First-principles data

With r²SCAN, we obtain for Y3AlO6 (Cmc21, no. 36) a net spin moment of 0.00 μ_B/atom.
Calculations on Au2ZrAl (Fm-3m) with r²SCAN yield a cell volume per atom of 18.1 A^3/atom.
With r²SCAN, we obtain for CoNiAl2 (Fm-3m, no. 225) a highest magnetic moment on any atom of 1.07 μB, a magnetic polarization J of 0.30 T, an unsigned degree of spin polarisation at E_F of 43 % and an energy advantage of parallel spin alignment over the best alternative arrangement of 43 meV per magnetic atom.
With r2SCAN+rVV10, we obtain for BaZnBr4 (P212121) a net spin moment of 0.00 μ_B/atom.
Calculations on TlBi(PO4)2 (I-4, no. 82) with r²SCAN yield a cell volume per atom of 11.4 A^3/atom.
With r2SCAN+rVV10, we obtain for the (001) facet of ThSiTe (I4/mmm, no. 139) a WF of 5.10 eV.
Calculations on an impurity atom of magnesium in the Al10Ga26N36 lattice with VASP (HSE06 on PBE+U geometries) yield an energy of the defect level above the VB edge of 0.4447 eV, a log₁₀ C_p of -4.68 cm³/s, an energy of the luminescence band of 3.01 eV and a radiative electron capture rate constant of 0.678 10⁻¹³ cm³/s.
Calculations on Ag2TiO3 (C2/m) with HSE06 yield a calculated bandgap energy of 2.41 eV.
Calculations on Na3OI (Pm-3m, no. 221) with the study of doping limits (r2SCAN+rVV10, against HSE06's band edges) yield a VBM-referenced Fermi energy at the hole-doping limit of 0.24 eV and an upper limit of the Fermi level under n-type doping, measured down from the CBM of -0.60 eV.
With GLLB-SC, we obtain for ReSeS (F-43m) a calculated minimum direct gap minus fundamental gap from GLLB-SC of 0.55 eV.
Calculations on K2ZrTeO6 (Fm-3m) with HSE06 yield a calculated bandgap energy of 4.23 eV.
Calculations on YPd2Cu2Ag (Imm2, no. 44) with r²SCAN yield a calculated bandgap energy of 0.00 eV.
Calculations on the Si dimer terminated by F on the left atom and H on the right at a strain of −1.6% with PBE yield an E_strain + E_steric of 0.14 eV per dimer and an ionization energy E_I of 5.39 eV.
Calculations on Be2AsI (P-3m1) with HSE06+D3 yield a calculated lowest direct bandgap of 1.71 eV, a density ρ of 4.56 g cm⁻³ and an energy relative to competing phases of 146 meV atom⁻¹.
Calculations on CaYCuCl6 (C2) with r2SCAN+rVV10 yield a density ρ of 2.81 g cm⁻³ and a crystal binding energy relative to isolated atoms of 4.27 eV/atom.
Calculations on ZrRe47 (P-62m, no. 189) with r²SCAN yield a calculated bandgap energy of 0.00 eV.
Calculations on SiC: 4H-SiC with 2 C and 1 O added, and 1 Si removed, in charge state −1, structure d53c9c with our DFT code (PBEsol) yield an energy change from the start of -14.95 eV.
With r2SCAN+rVV10, we obtain for Th3Ni3Sb4 (I-43d) a net spin moment of 0.00 μ_B/atom.
Calculations on MgPtP (Pnma, no. 62) with PBEsol yield a ΔE_f of -0.67 eV/atom.
With VASP (PBEsol), we obtain for CuGaS2 with 10^19 beryllium dopant atoms per cubic centimetre, synthesized at 600 °C with the anion share set to 1 and the copper share to 0.9 a log10 of the hole concentration in cm⁻³ of 20.60, a log₁₀ of the concentration of compensating charges in cm⁻³ of 17.07 and a thermodynamic supersaturation of -0.211 eV.
Calculations on Ca on MgS-capped InP(110) (cap thickness: 3 atomic layers) with our DFT code (r2SCAN) yield an n-type Schottky barrier height of -0.399 eV.
Calculations on the (0001) facet of AcPtSi (P63/mmc, no. 194) with r²SCAN yield a surface energy of 1.37 J/m^2.
With VASP (PBEsol, Makov-Payne), we obtain for threefold oxygen vacancy next to both dopants in (Sn, Nb) co-doped HfO2 at Δμ(O) = −2 eV an effective U of -0.190 eV and a binding energy E_bind of -0.154 eV.
Calculations on La3Sc (Pm-3m, no. 221) with PBE yield a net spin moment of 0.00 μ_B/atom.